DFT (r2SCAN) predicts that V2HfC (Cmcm) has a density of states within about 0.2 eV of the Fermi energy of 0.649 states/eV per atom.

PBEsol+SOC gives Mn2TiSe6 (P-3m1) (at 4 GPa) a density of states within about 0.2 eV of the Fermi energy of 0.495 states/eV per atom, a largest atomic spin magnetic moment of 2.838 μ_B and a maximum absolute site-resolved orbital moment m_orb of 0.031 μ_B.

MS-PBEl gives WGe2 (I4/mmm) (+1.2% biaxial strain in the (110) plane) a density of states within about 0.2 eV of the Fermi energy of 0.286 states/eV per atom and an average band velocity magnitude at E_F of 4.556 10⁵ m/s.

DFT-PBEsol gives Bi2Zn (P-3m1) (+3.6% [1-100]/[0001] shear strain) (remark: doubtful: the cells may differ in a second way, such as a distortion that only some of them made, so their differences needn't come from the stated change) a density of states within about 0.2 eV of the Fermi energy of 0.466 states/eV per atom.